Simulation summary

r2SCAN meta-GGA predicts that Ga2CO [I-42d] has a hole mass (harmonic mean over directions) of 0.900 m_e.